Crystal; Case; Functional; Remark; NQCC C_Q for ²H [MHz]; Asymmetry parameter η of the electric field gradient tensor
amorphous InGaZnO4 (cooled at 270 K/ps); "H atom (of a hydroxyl; nearest O at 0.975 and 2.25 Å; its O has Ga at 1.85 Å (which has 4 O), Zn at 1.99 Å (4 O)) at an O vacancy holding two H (charge +2; as one H on metal and a hydroxyl; the missing O was bonded to 1 In, 1 Ga and 2 Zn; nearest metals Ga at 1.8 Å, In at 2.1 Å, Zn at 2.4 Å, Zn at 2.5 Å and In at 3.5 Å)"; LAK on r²SCAN geometries; "such values missed their lab check, which had only other elements; a learned potential made the glass"; 0.267; 0.03
non-crystalline In–Ga–Zn oxide with [In]:[Ga]:[Zn] = 1:2:1; "H atom (of a hydroxyl; nearest O at 0.966 and 2.46 Å; its O has Ga at 1.88 Å (which has 4 O), Ga at 2.04 Å (5 O)) at interstitial H (charge -1; as a hydroxyl; nearest metals Ga at 2.5 Å, Ga at 2.6 Å, Ga at 2.9 Å, Ga at 3.0 Å and Zn at 3.2 Å)"; HSE06 on r²SCAN geometries; "such values missed their lab check, which had only other elements; a learned potential made the glass; metals trap two of the electrons, and in HSE06 such forms are almost never as stable as charge +1"; 0.297; 0.08